Calculated properties

## AlSb (F-43m) with Te on 1.56% of the Sb sites (2.7×10²⁰ cm⁻³), periodic array of neutral dopants, at the undoped r2SCAN+rVV10 lattice, no spin-orbit coupling
LAK on r2SCAN geometries results
remark: not checked against measurements
free electrons per dopant: 1

## α-Ga2O3 (R-3c) with H on 2.08% of the O sites (1.3×10²¹ cm⁻³), periodic array of neutral dopants, at the undoped r2SCAN lattice, no spin-orbit coupling
TASK on r2SCAN geometries results
remark: not checked against measurements
free electrons per dopant: 1

## hydrogen-doped cubic SrTiO3 (space group Pm-3m), 2.08% O-site substitution, 1.0×10²¹ cm⁻³, neutral dopants arranged periodically, fixed undoped r2SCAN cell, without spin-orbit interaction
r²SCAN results
remark: not checked against measurements
free electrons per dopant: 1

## InN (P63mc) with S on 1.39% of the N sites (4.5×10²⁰ cm⁻³), periodic array of neutral dopants, at the undoped r2SCAN lattice, no spin-orbit coupling
TASK on r2SCAN geometries results
remark: not checked against measurements
free electrons per dopant: 1